## Mg<sub>2</sub>TiGeO<sub>6</sub> (C2/m, No. 12)
DFT-PBEsol results
bulk modulus B: 174 GPa

## Ca<sub>3</sub>In<sub>3</sub>S<sub>3</sub>I<sub>2</sub>Cl (Cm, No. 8)
rVV10 results
bulk modulus B: 23 GPa

## SrCaSn (F-43m, No. 216)
hybrid DFT (HSE06) results
bulk modulus B: 29 GPa

## CsRbThSnS<sub>4</sub> (P2/m, No. 10)
DFT-PBEsol results
bulk modulus B: 41 GPa

## SbRhF<sub>6</sub> (R-3, No. 148)
DFT-PBEsol results
bulk modulus B: 16 GPa

## TlInRuH<sub>6</sub> (P312, No. 149)
MACE-MPA-0 (machine-learned potential) results
bulk modulus B: 47 GPa

## Fr<sub>2</sub>NbSeBr<sub>5</sub> (I4mm, No. 107)
DFT-PBEsol results
bulk modulus B: 11 GPa

## B4P2AsSb (P-4m2)
GFN1-xTB (tight binding) results
bulk modulus B: 148 GPa

## ScAl<sub>3</sub>O<sub>6</sub> (P-6m2, No. 187)
SevenNet-l3i5 (machine-learned potential) results
bulk modulus B: 201 GPa

## FeGa (Pm-3m, No. 221)
DFT-PBEsol results
bulk modulus B: 201 GPa

## ordered Sn<sub>0.25</sub>Ge<sub>0.5</sub>Si<sub>0.25</sub>Se<sub>2</sub> (P-4, No. 81)
DFT-PBEsol results
bulk modulus B: 18 GPa

## HfCd (P4/nmm)
DFT-PBEsol results
bulk modulus B: 95 GPa

## Al<sub>2</sub>Ga<sub>2</sub>GeO<sub>8</sub> (C2/m, No. 12)
SevenNet-l3i5 (machine-learned potential) results
bulk modulus B: 160 GPa

## CuGa<sub>3</sub>P<sub>2</sub>Se<sub>2</sub> (P-4m2, No. 115)
MACE-MPA-0 (machine-learned potential) results
bulk modulus B: 68 GPa

## AuGeAs (P3m1, No. 156)
DFT-PBEsol results
bulk modulus B: 98 GPa

## Rh<sub>5</sub>Zn (P4/mmm, No. 123)
DFT-PBEsol results
bulk modulus B: 255 GPa